First-principles data

Calculations on gaseous Si(O)H (name: hydridooxosilicon) with binary-encounter-Bethe (BEB) theory on G0W0 levels//ωB97X-D3(BJ) (remark: not checked against measurements) yield a total electron-impact ionization cross section at 70 eV of 5.34 Å², a total electron-impact ionization cross section at 100 eV of 5.18 Å², a total electron-impact ionization cross section at 200 eV of 4.12 Å², a total electron-impact ionization cross section at 500 eV of 2.42 Å² and a total electron-impact ionization cross section at 1000 eV of 1.47 Å².